Calculated properties

1. Hf1 Ir1 Ni4 [F4̄3m]: DFT (r2SCAN) bulk modulus B 235 GPa